Relaxed structures from a DFT study of Al on Si's site near the interface of SiO2 on the polar faces of Al0.25Ga0.75N

They can include metastable forms and reference structures, such as a clean host or a free molecule. Learned potentials proposed many of the starting structures, and made any amorphous part.

A periodic cell (Al41Ga118H12N150O146Si65, charge +1), relaxed in HSE06:
532
Lattice="11.0371 11.4701 0 -11.9201 11.4701 0 0.8757 -0.6175 24.9292" pbc="T T T"
N 2.298 8.849 0.445
N 1.837 20.283 0.449
N -3.023 7.176 0.54
N -3.447 18.653 0.483
N -6.872 11.039 0.614
N -2.097 4.155 0.679
N 3.28 5.718 0.716
N 0.142 6.457 0.683
N -6.092 7.906 0.714
N 5.403 7.936 0.694
N 4.598 11.073 0.65
N -2.541 15.622 0.692
N 2.828 17.157 0.748
N -0.301 17.898 0.715
N 1.019 3.389 0.849
N -0.732 9.56 0.842
N 7.748 10.339 0.824
N 5.779 16.333 0.753
N -5.7 16.36 0.752
N -1.189 21.025 0.843
N -1.117 1.129 0.93
N -3.72 10.306 0.871
N -10.061 11.861 0.886
N 1.407 11.868 0.87
N -1.584 12.596 0.94
N -4.722 13.366 0.882
N 6.768 13.364 0.879
N 0.571 14.846 0.866
N 3.674 14.149 0.988
N -7.807 14.161 0.968
Ga -1.206 7.709 1.242
Ga -7.411 9.282 1.235
Ga -1.643 19.173 1.234
Ga -0.339 4.702 1.322
Ga -3.471 5.391 1.272
Ga 1.902 7.029 1.26
Ga -4.3 8.506 1.343
Ga 7.208 8.515 1.303
Ga 4.071 9.28 1.253
Al 1.038 10.046 1.3
Ga -8.192 12.308 1.316
Ga -3.911 16.879 1.251
Ga 1.458 18.485 1.278
Al 0.59 21.516 1.293
Ga -2.472 2.392 1.406
Ga 2.77 3.973 1.429
Al 5.003 6.168 1.381
Al -2.015 10.844 1.445
Al 9.468 10.853 1.426
Ga -5.15 11.548 1.369
Ga 6.35 11.563 1.412
Ga 3.259 12.319 1.367
Ga -2.939 13.862 1.418
Ga -0.79 16.157 1.351
Al 4.555 17.618 1.395
Al 0.582 1.649 1.464
Al 0.112 13.115 1.47
Ga -6.032 14.638 1.51
Ga 5.451 14.626 1.531
Ga 2.317 15.427 1.463
N -3.462 5.443 3.249
N 1.958 7.016 3.245
N -1.221 7.719 3.214
N 7.146 8.489 3.248
N -7.391 9.22 3.231
N 4.093 9.228 3.232
N 1.089 9.98 3.207
N -3.901 16.922 3.238
N -1.661 19.188 3.21
N 0.645 21.446 3.205
N 0.614 1.645 3.323
N -0.323 4.695 3.27
N 4.992 6.223 3.277
N -4.344 8.481 3.277
N -2.051 10.789 3.314
N 9.426 10.793 3.299
N -5.164 11.558 3.313
N 6.318 11.56 3.331
N -8.208 12.323 3.289
N 3.262 12.321 3.312
N 0.166 13.109 3.328
N 8.519 13.876 3.346
N -0.768 16.157 3.291
N 4.549 17.677 3.29
N 1.516 18.477 3.261
N 2.793 4.003 3.359
N -2.966 13.877 3.356
N -6.027 14.679 3.418
N 5.452 14.67 3.431
N 2.347 15.461 3.384
Ga 1.016 3.442 3.94
Ga -2.095 4.211 3.923
Al 3.248 5.752 3.907
Ga 0.152 6.481 3.87
Ga -2.983 7.219 3.896
Al -6.078 7.982 3.879
Al 5.415 7.987 3.869
Al 2.368 8.755 3.889
Ga -0.715 9.498 3.866
Ga -3.839 10.273 3.921
Ga 7.653 10.269 3.923
Ga -6.923 11.017 3.923
Ga 4.557 11.018 3.939
Ga -9.983 11.795 3.875
Ga 1.482 11.794 3.894
Ga -1.62 12.592 3.929
Ga 9.871 12.594 3.921
Ga -7.814 14.126 3.945
Ga -2.548 15.682 3.928
Al -5.615 16.448 3.921
Al 5.863 16.444 3.937
Al 2.803 17.217 3.922
Ga -0.292 17.95 3.877
Ga -3.421 18.692 3.889
Al 1.925 20.224 3.89
Ga -1.153 20.969 3.858
Ga -4.73 13.344 3.973
Ga 6.764 13.351 3.986
Ga 3.664 14.127 3.969
Ga 0.566 14.905 3.957
N 3.224 5.763 5.807
N 0.178 6.456 5.84
N -2.97 7.247 5.843
N -6.079 8.025 5.785
N 5.407 8.031 5.774
N 2.394 8.742 5.809
N -0.716 9.515 5.808
N -9.992 11.812 5.82
N 1.483 11.812 5.832
N -5.606 16.448 5.813
N 5.872 16.445 5.825
N 2.78 17.228 5.82
N -0.265 17.925 5.847
N -3.409 18.719 5.838
N 1.95 20.21 5.813
N -1.156 20.986 5.804
N 0.986 3.452 5.869
N -2.044 4.22 5.865
N -3.871 10.31 5.871
N 7.614 10.311 5.869
N -6.894 11.009 5.884
N 4.587 11.011 5.891
N -1.617 12.587 5.858
N 9.868 12.589 5.853
N -4.743 13.314 5.904
N 6.744 13.316 5.911
N -7.817 14.125 5.882
N 3.662 14.123 5.898
N 0.541 14.918 5.881
N -2.491 15.69 5.87
Ga 2.772 3.965 6.45
Al -0.303 4.702 6.448
Al 1.919 6.985 6.418
Ga -1.189 7.741 6.445
Al 4.134 9.254 6.449
Ga -2.065 10.787 6.436
Ga 9.423 10.789 6.435
Al 1.476 18.457 6.426
Ga -1.628 19.215 6.447
Ga 0.605 21.505 6.45
Ga 0.608 1.63 6.457
Ga -3.407 5.465 6.516
Ga 5.003 6.251 6.499
Ga -4.318 8.509 6.493
Ga 7.168 8.509 6.492
Al -7.348 9.256 6.453
Ga 1.043 10.029 6.451
Al -5.169 11.561 6.48
Al 6.319 11.562 6.48
Ga -8.23 12.317 6.472
Ga 3.247 12.316 6.481
Ga 0.155 13.099 6.465
Ga -2.953 13.874 6.452
Ga 8.537 13.875 6.456
Ga -6.036 14.663 6.487
Ga 5.447 14.662 6.498
Ga 2.327 15.434 6.463
Al -0.75 16.173 6.452
Ga -3.853 16.938 6.513
Ga 4.558 17.72 6.512
N -0.301 4.679 8.33
N 1.926 6.972 8.319
N -0.743 16.148 8.332
N 1.485 18.441 8.327
N 0.645 1.593 8.399
N 2.809 3.931 8.384
N -1.215 7.769 8.384
N 7.133 8.488 8.449
N -7.308 9.235 8.365
N 4.173 9.234 8.358
N -10.419 10.1 8.419
N 1.053 10.094 8.418
N -2.059 10.78 8.365
N 9.43 10.783 8.364
N -5.169 11.585 8.37
N 6.317 11.586 8.367
N -8.25 12.366 8.423
N 3.225 12.363 8.432
N 0.193 13.061 8.401
N -2.951 13.864 8.367
N 8.535 13.867 8.371
N -6.06 14.706 8.44
N 5.419 14.703 8.446
N 2.365 15.397 8.395
N -1.652 19.242 8.388
N -3.448 5.447 8.463
N 5.057 6.253 8.489
N -4.354 8.486 8.453
N -3.893 16.919 8.461
N 4.613 17.719 8.501
Ga 0.113 6.475 8.927
Ga 2.381 8.764 8.91
Al -7.808 14.156 8.938
Al 3.672 14.157 8.945
Ga -0.327 17.943 8.933
Ga 1.939 20.236 8.92
Ga 1.031 3.407 9.021
Ga -2.065 4.176 9.019
Ga 3.273 5.696 9.027
Ga -0.739 9.537 9.032
Ga -3.836 10.289 8.99
Ga 7.654 10.29 8.985
Ga -6.922 11.047 9.019
Ga 4.565 11.044 9.006
Al -9.967 11.858 9.015
Al 1.499 11.854 9.001
Ga -1.624 12.58 8.959
Ga 9.867 12.583 8.959
Ga -4.718 13.384 9.015
Ga 6.767 13.386 9.016
Ga 0.584 14.873 9.027
Ga -2.511 15.643 9.01
Ga 2.828 17.162 9.038
Ga -1.167 21.011 9.038
Ga -2.976 7.244 9.092
Al 5.426 8.013 9.142
Al -5.604 16.429 9.136
Al 5.879 16.426 9.138
Ga -3.411 18.711 9.094
Al -6.061 8.013 9.152
N 0.152 6.511 10.844
N -7.834 14.201 10.777
N 3.647 14.194 10.788
N -2.039 4.12 10.933
N 2.354 8.713 10.864
N -3.797 10.3 10.903
N 7.695 10.304 10.895
N 1.528 11.867 10.948
N -1.624 12.595 10.859
N 9.87 12.601 10.859
N -2.484 15.584 10.919
N -0.287 17.971 10.85
N 1.912 20.177 10.874
N 1 3.335 10.963
N 3.203 5.747 11.007
N -2.949 7.25 11.026
N -0.7 9.58 11.021
N -6.944 11.029 10.995
N 4.542 11.033 10.983
N -9.932 11.875 10.967
N -4.661 13.39 10.961
N 6.824 13.392 10.956
N 0.552 14.793 10.967
N 2.758 17.202 11.021
N -3.383 18.711 11.031
N -1.125 21.054 11.027
N -6.132 8.081 11.137
N 5.359 8.089 11.117
N -5.605 16.41 11.102
N 5.885 16.405 11.092
Al 1.869 6.969 11.182
Al 1.429 18.434 11.192
Ga -10.354 10.07 11.422
Ga 1.106 10.062 11.388
Ga 3.339 12.447 11.41
Al 0.557 1.572 11.527
Ga -0.273 4.694 11.511
Ga -2.067 10.847 11.525
Ga 9.428 10.852 11.519
Ga -5.133 11.592 11.516
Ga 6.356 11.596 11.505
Ga -8.112 12.467 11.479
Al 0.099 13.031 11.525
Al -2.897 13.85 11.538
Al 8.587 13.847 11.536
Ga -0.722 16.155 11.51
Ga 2.754 3.91 11.642
Ga -6.094 14.555 11.57
Ga 5.394 14.559 11.585
Ga -3.31 5.423 11.668
Ga -1.163 7.743 11.722
Ga -4.26 8.549 11.672
Ga 7.231 8.551 11.659
Al -7.519 9.346 11.686
Al 3.974 9.344 11.664
Ga 2.305 15.365 11.658
Ga -3.752 16.882 11.667
Ga -1.594 19.215 11.723
Ga 4.976 6.239 11.789
Ga 4.539 17.689 11.787
O -6.789 13.436 13.014
O 2.975 9.69 13.148
O -0.179 12.454 13.144
O 4.743 13.528 13.056
O 0.279 1.032 13.155
H 2.822 3.814 13.165
O -0.047 5.209 13.232
H -0.938 7.885 13.238
O -8.555 9.703 13.167
O -2.59 13.621 13.228
O 8.875 13.614 13.227
H 2.35 15.235 13.181
O -0.504 16.637 13.24
H -1.362 19.346 13.236
O -4.972 11.369 13.28
O 6.532 11.362 13.265
O -2.728 5.373 13.378
O -3.902 8.918 13.433
O 7.623 8.919 13.413
O -3.183 16.719 13.373
O 4.968 6.164 13.617
O 9.16 11.065 13.639
O 4.565 17.47 13.604
O -2.359 11.056 13.657
Si -1.594 12.572 13.918
Si 9.898 12.594 13.923
Si -3.93 10.411 14.012
Si 7.597 10.415 13.98
Si -1.339 5.281 14.178
Si -1.795 16.713 14.186
Si -6.655 13.7 14.629
Si -8.335 9.231 14.734
Si 3.198 9.288 14.72
Si 4.867 13.758 14.663
O 2.89 19.11 14.696
O 3.242 7.692 14.844
O -5.504 14.868 14.772
O 6.044 14.888 14.854
Si 4.178 6.374 15.005
O 4.631 9.917 15.042
Si 3.759 17.773 14.962
O -1.274 3.981 15.128
O -6.955 9.937 15.121
O -8.142 14.125 15.095
O -1.269 6.527 15.249
O 3.384 14.154 15.185
O -1.673 15.479 15.218
O -1.797 18.026 15.169
O 3.101 5.185 15.263
O 2.623 16.646 15.264
O -0.809 1.479 15.467
O 7.133 10.537 15.528
O 5.267 12.463 15.531
O -1.261 12.92 15.457
O 1.224 3.244 15.605
O -4.416 10.51 15.557
O -6.25 12.448 15.556
O 0.781 14.646 15.7
Si 2.768 3.696 15.797
O -9.529 9.514 15.799
O 2.044 9.787 15.76
Si 2.312 15.167 15.838
Si -0.335 2.98 15.944
Si -5.96 10.906 15.93
Si 5.584 10.922 15.852
O -4.125 17.052 15.888
O -3.592 5.56 15.984
Si -0.798 14.398 16
Si -4.759 15.538 16.058
Si 6.791 15.52 16.148
O -6.324 6.513 16.294
O 5.139 6.573 16.329
Si -2.94 18.139 16.288
Si -2.412 6.658 16.365
O 8.684 8.269 16.538
O -2.667 8.27 16.576
O -0.412 9.726 16.622
O -0.943 21.11 16.635
O -3.729 14.481 16.712
O 7.808 14.451 16.81
Si 1.137 9.613 17.085
Si 0.587 20.835 17.134
O -5.94 15.724 17.151
O 5.59 15.71 17.226
O 3.057 3.66 17.36
Si -1.831 9.406 17.384
Si 9.534 9.396 17.351
O 5.211 10.623 17.391
O 2.579 15.216 17.414
O -0.716 3.197 17.512
O -6.292 10.606 17.467
O 8.702 10.768 17.648
O -1.258 14.477 17.565
Si 5.63 5.748 17.663
O -2.728 10.717 17.687
Si 5.212 17.222 17.659
O -2.424 17.643 17.741
O 1.326 8.079 17.814
O -1.93 6.219 17.854
O 0.671 19.385 17.905
Si -2.228 3.019 18.096
Si -2.818 14.42 18.057
O -9.97 10.5 18.203
O 1.58 10.669 18.227
O -4.516 6.285 18.496
O 6.949 6.257 18.507
Si 3.234 4.469 18.728
O 4.39 5.617 18.674
Si 2.731 16.109 18.727
O 3.97 17.149 18.677
O -1.98 20.386 18.848
O -1.321 8.941 18.859
Si 5.206 11.225 18.864
O -3.07 13.051 18.854
O 8.836 13.104 18.904
Si -3.457 17.233 18.918
Si -3.027 5.785 18.977
Si -3.263 11.473 19.038
Si 8.241 11.62 18.965
O 4.149 12.454 19.007
O 1.406 16.997 18.956
O -2.798 4.178 19.093
O 1.88 5.217 19.097
O 2.119 8.204 19.079
Si -6.311 10.896 19.051
O -3.288 15.622 19.053
O 6.662 11.81 19.16
Al 1.192 6.732 19.286
O -7.171 12.248 19.285
Si 0.961 18.52 19.267
O -4.773 11.138 19.433
O 3.711 3.319 19.738
Si -10.131 11.067 19.72
O -6.905 9.593 19.838
Si 1.514 11.11 19.796
O 3.053 14.974 19.828
O 2.252 1.136 19.87
O 4.922 9.965 19.893
O 1.735 12.716 19.889
Si 3.215 13.387 19.975
O 2.189 19.243 20.022
Si -8.176 13.234 20.093
Si -1.248 9.791 20.247
Si 10.041 9.84 20.181
O 11.297 10.847 20.174
O 8.753 10.804 20.27
O -2.389 10.916 20.281
O -2.986 17.959 20.279
O -0.319 18.34 20.268
O -2.701 6.503 20.378
O -0.044 6.625 20.424
O 0.136 10.594 20.415
Si -8.148 9.044 20.726
O -9.226 10.245 20.773
O 2.652 10.584 20.833
Si -1.71 18.589 21.049
Si -1.382 7.046 21.151
Si 4.053 9.945 21.245
O -1.827 20.184 21.319
O -1.43 8.654 21.356
O 3.984 13.308 21.398
O -7.629 13.318 21.605
O -6.12 11.198 22.127
O 3.753 8.667 22.185
O 4.987 11.012 22.232
O -7.848 8.604 22.269
Si 4.695 12.652 22.631
O -1.827 17.937 22.564
O -1.446 6.421 22.668
Si -6.674 12.598 22.651
O 5.364 4.241 23.22
O 1.659 7.31 23.188
O -5.391 8.589 23.201
O 6.126 8.662 23.2
O -0.019 4.29 23.294
O 2.751 4.7 23.344
O 6.021 13.228 23.302
O 4.84 15.444 23.341
O -0.462 15.736 23.29
O 1.094 18.755 23.262
O -1.252 1.906 23.38
O -2.739 4.008 23.363
O 7.381 6.279 23.394
O -5.504 13.415 23.419
O -1.766 13.387 23.393
O -3.157 15.591 23.398
O 2.294 16.118 23.374
O 1.572 0.866 23.516
O -4.105 6.203 23.456
Si 2.788 8.376 23.516
O 7.724 10.899 23.501
O 1.034 12.306 23.51
O 4.27 17.951 23.522
O 4.647 6.641 23.551
O -2.82 8.317 23.597
O 8.718 8.34 23.557
O 2.142 9.89 23.594
Ga -5.482 10.329 23.562
O 10.309 10.366 23.619
O -3.745 10.887 23.604
Si 2.227 19.83 23.563
Ga 1.19 5.584 23.652
O -9.492 9.844 23.678
O -1.174 10.32 23.655
Ga 6.022 10.362 23.71
Ga 6.566 15.108 23.747
Ga -4.915 15.188 23.735
Ga 0.74 17.015 23.691
Si -2.975 18.223 23.669
Si -1.28 3.449 23.789
Si 4.196 5.087 23.845
Si -2.578 6.743 23.755
O -7.765 12.057 23.802
O 3.571 12.281 23.755
Si -1.736 14.931 23.805
Ga -0.174 0.591 23.881
Si -5.355 7.188 23.871
Si 6.134 7.239 23.854
Ga -0.71 12.048 23.892
Si 3.746 16.458 23.886
Si -2.648 9.837 24.034
Si 8.843 9.867 23.981
Si -9.201 11.386 24.061
Si 2.226 11.428 24.057
H 1.93 2.747 24.755
H 0.079 9.042 24.753
H -3.889 12.719 24.789
H 7.612 12.704 24.786
H 1.482 14.226 24.772
H -0.357 20.5 24.753
H -6.827 13.582 24.886
H 4.598 13.584 24.907
